At the rev-vdW-DF2 level, AlI3 adsorbed on the PF3-precovered (3.2 nm⁻²), Al/Ni-terminated NiAl(110) surface (supercell area of 0.94 nm²) (remark: this method missed its lab check on clean surfaces; it may split as it lands) shows an adsorbate binding energy (negative = attractive) of -1.33 eV and a ΔΔE_ads vs. clean surface (positive = weaker binding) of 0.73 eV.
At the RPBE//rev-vdW-DF2 level, W(CH3)6 on the Si-terminated (112) surface of tetragonal WSi2 bearing 3.2 N(CH3)2 species per nm² (supercell area of 1.24 nm²) (remark: the same calculation in rev-vdW-DF2 missed its lab check on clean surfaces) shows an adsorbate binding energy (negative = attractive) of 0.55 eV and a ΔΔE_ads vs. clean surface (positive = weaker binding) of 0.18 eV.
According to rev-vdW-DF2, Ti(N(CH3)2)2Cl2 adsorbed on Si-terminated C54-TiSi2(111) precovered with 7.3 CH3 per nm² (supercell area of 1.36 nm²) (remark: this method missed its lab check on clean surfaces; the surface itself rearranges; the layer rearranges into a lower form than its reference; an adsorbed state may be short-lived; the layer has a lower arrangement that the search missed; may include a further rebuilding of the surface) has an adsorbate binding energy (negative = attractive) of -0.38 eV.
According to optB88-vdW//rev-vdW-DF2, CO adsorbed on the mixed aluminum/cobalt-terminated (110) face of CoAl already covered with 6.6 oxygen atoms per square nanometer (supercell area of 0.91 nm²) (remark: the same calculation in rev-vdW-DF2 missed its lab check on clean surfaces; the program warned about an electronic state) has an adsorbate binding energy (negative = attractive) of -2.24 eV and a ΔΔE_ads vs. clean surface (positive = weaker binding) of -0.01 eV.
According to RPBE-D3//r2SCAN+rVV10, Hf(NEtMe)4 adsorbed on Si(111), with one Cl on each top Si atom (molecular adsorbate, areal density 0.65 nm⁻²) (remark: not checked against measurements; the gap nearly closes, so it's sensitive to the cell and method) has an electronic adsorption energy ΔE_ads, exothermic negative of -0.64 eV.
According to HSE06-D3//r2SCAN+rVV10, C2H6 adsorbed on low-cristobalite SiO2(101) with a surface F density of 4.9 nm⁻² (molecular adsorbate, areal density 0.61 nm⁻²) (remark: not checked against measurements) has an electronic adsorption energy ΔE_ads, exothermic negative of -0.24 eV.
According to r2SCAN+rVV10, MoCl5 adsorbed on the clean La2O3(0001) surface of the hexagonal phase (molecular adsorbate, areal density 0.83 nm⁻²) (remark: not checked against measurements) has an electronic adsorption energy ΔE_ads, exothermic negative of -3.62 eV.
At the RPBE-D3//r2SCAN+rVV10 level, BCl3 adsorbed on bare NiO(100) (coverage 0.73 per nm², intact) (remark: not checked against measurements; no Hubbard U) shows an electronic adsorption energy ΔE_ads, exothermic negative of -1.94 eV.
According to ωB97M-V//r2SCAN+rVV10, GeH4 adsorbed on hydroxylated wurtzite ZnO(0001) with 5.6 bridging OH per nm² (molecular adsorbate, areal density 0.92 nm⁻²) (remark: not checked against measurements; the slab has an unscreened polarization field) has an electronic adsorption energy ΔE_ads, exothermic negative of -0.40 eV.
At the rev-vdW-DF2 level, IrF6 adsorbed on Ir(111) precovered with 5.8 CO per nm² (1.03 nm² cell) (remark: this method missed its lab check on clean surfaces) shows an adsorbate binding energy (negative = attractive) of -2.28 eV.
At the rev-vdW-DF2//r2SCAN+rVV10 level, Hf(NMe2)4 adsorbed on bare 4H-SiC(11-20) (coverage 0.93 per nm², intact) (remark: the same calculation in r2SCAN+rVV10 missed its lab check; partly dissociated, with a bond stretched by over 18%) shows an electronic adsorption energy ΔE_ads, exothermic negative of -5.05 eV.
At the optB88-vdW//rev-vdW-DF2 level, N2H4 adsorbed on Mo(321) already carrying 9.0 CO adsorbates per square nanometre (supercell area of 1.11 nm²) (remark: the same calculation in rev-vdW-DF2 missed its lab check on clean surfaces; the layer rearranges into a lower form than its reference; the layer has a lower arrangement that the search missed; the search may have missed a lower arrangement of the layer) shows an adsorbate binding energy (negative = attractive) of -2.36 eV.